Calculated properties

CH2NH* dissociating to CH2* + NH* on Al/Cu-terminated η2 CuAl(001) in the b < c < a axis convention
functional: rev-vdW-DF2
C-N separation at the saddle point for the dissociating bond: 2.51 Å
abs(ν_imag) at the TS, rigid slab: 283 cm⁻¹
net adsorbate charge at the transition state from Bader analysis: -2.10 e
E_ZPE(TS) − E_ZPE(IS): -0.16 eV

adsorbed CH2NH2 splitting into adsorbed CH2 and NH2 on θ-CuAl2(101) (Al/Cu-terminated)
functional: rev-vdW-DF2
C-N separation at the saddle point for the dissociating bond: 2.32 Å
abs(ν_imag) at the TS, rigid slab: 258 cm⁻¹
net adsorbate charge at the transition state from Bader analysis: -1.04 e
E_ZPE(TS) − E_ZPE(IS): -0.17 eV